Calculated properties

- Ba2ZrMoO6 [Fm-3m]: DFT (PBEsol) atomic volume 13.8 Å³ per atom